Computed values

When RbReO4 (I41/a) is calculated with DFT (PBEsol), the static εr is 5.
When monoclinic cadmium metasilicate is calculated with DFT (PBEsol), the static εr is 9.
We ran DFT (PBEsol) on ZnSr2O2I2 (C2/m, #12) and found that its static εr is 12.
When H8NC3Cl (P2_1/c, #14) is calculated with DFT (PBEsol), the static εr is 4.
As measured, SiC (F-43m) has a static permittivity of 9.72 (β, 300 K). When zincblende silicon carbide is calculated with AM05, the static εr is 10.
When Na2PdO3 (C2/m) is calculated with DFT (PBEsol), the static εr is 11.
We ran DFT (PBEsol) on Ag3KRb2Sb2 (R-3m, #166) and found that its static εr is 15.
When Ta2SrK2O7 (I4/mmm, #139) is calculated with DFT (PBEsol), the static εr is 43.
When In4AgI5 (R-3m, #166) is calculated with DFT (PBEsol) (remark: doubtful), the static εr is 27.
When TlKO (C2/m, #12) (-3.6% uniaxial strain along [010]) is calculated with DFT (PBEsol), the static εr is 10.
When La2SiO5 (C2/c) (-1.5% biaxial strain in the (001) plane) is calculated with DFT (r2SCAN), the static εr is 14.
We ran DFT (PBEsol) on InAl3N4 (Pm) and found that its static εr is 10.